According to HSE, the (11-20) facet of Cd₃Mg₂S₃Te₂ (R3m) (6.4 Å thick film) has an electron affinity of 3.44 eV.